Hf1 Os1 Ti4 in C2/m by r²SCAN -> imaginary dielectric function ε2 (interband only) at 3 eV 20, imaginary dielectric function ε2 (interband only) at 5 eV 12
beta-yttrium fluoride by r²SCAN -> energy offset between the first and second valence bands 0.00 eV
Al1 Cu1 in P2₁3 by r²SCAN (remark: elastically unstable) -> C11 117 GPa, C12 130 GPa, C44 4.6 GPa
SrNi4P2 in Cmmm by r²SCAN -> bare plasma frequency ωpl 3.95 eV, RMS Fermi velocity 3.33 ×10⁵ m/s, λ × ρ0 11.4 ×10⁻¹⁶ Ω m², minimum plasma frequency 3.52 eV, largest principal plasma frequency 4.41 eV, resistivity–mean free path product along the best axis 8.49 ×10⁻¹⁶ Ω m²